Computed values

When polar orthorhombic (Pca21) Hf0.5Zr0.5O2 with Ca on 3.12% of the cation sites and compensating vacancies on 1.56% of the O sites (Zr16Hf15CaO63 SQS (one configuration), (111) film, in-plane strain -3% biaxial, single domain, long axis labelled 1, polarization axis labelled 3 with its sense taken from the fluorite parent) is calculated with LDA (remark: not checked against measurements), the stiffness tensor element c11 is 441 GPa, the stiffness tensor element c22 is 409 GPa, the stiffness tensor element c33 is 376 GPa, the stiffness tensor element c23 is 139 GPa, the stiffness tensor element c13 is 167 GPa and the stiffness tensor element c12 is 201 GPa.

When SiMeCl3 adsorbed on bare NiSi(010), in the setting Pnma, whose b is the shortest axis (coverage 0.89 per nm², intact) is calculated with r²SCAN+rVV10 (remark: the thin slab distorts; the surface is metastable, as it has a lower form; at best metastable, as a reacted form is lower in r2SCAN+rVV10), the deformation energy of the surface is 0.31 eV, the energy cost of distorting the adsorbate from its free geometry to its adsorbed geometry is 4.18 eV, the interaction term of the adsorption energy, with adsorbate and surface in their deformed geometries is -5.87 eV and the dispersion component of the adsorption energy from the nonlocal correlation functional is -0.57 eV.